Q: What does SevenNet-l3i5 (machine-learned potential) give for Co4 Pd1 [Cmcm] (uniaxial [100] strain of -1.5%)?
A: The average volume per atom is 12.1 Å³/atom.

Task: estimate the SCAN result for Hf2 Si6 Ti1 [C222].
Answer: density of states within about 0.2 eV of the Fermi energy 0.356 states/eV per atom

Task: estimate the GGA-PBEsol result for HfP2S6 [Fdd2] (+1% biaxial strain in the (001) plane, other dimensions held).
Answer: directionally averaged hole effective mass (harmonic mean) 1.528 m_e, strain energy 0.168 meV atom⁻¹ and direction-averaged in-plane stress σip (positive for tension) 0.198 GPa

Q: What does r²SCAN give for As2 Rb2 Sn1 [Ibam]?
A: The average electron effective mass is 0.19 m_e.

Q: What does SevenNet-0 (machine-learned potential) give for La2 O6 Sc1 Ti1 [P4/mmm]?
A: The lowest optical-branch frequency at the BZ center (negative for an imaginary mode) is -131.6 cm-1.

Q: What does LDA give for Al2GaAs3 [I-4m2] (+3% biaxial strain in the (110) plane, other dimensions held)?
A: The average electron effective mass is 0.06 m_e.

Q: What does PBE+D3(BJ) give for WS3 [P-421m]?
A: The calculated energy gap is 0.66 eV.

Task: estimate the SCC-DFTB (tight binding) result for C [Fd-3m] (+1% biaxial strain parallel to (001)).
Answer: strain energy 4.445 meV atom⁻¹ and direction-averaged in-plane stress σip (positive for tension) 12.42 GPa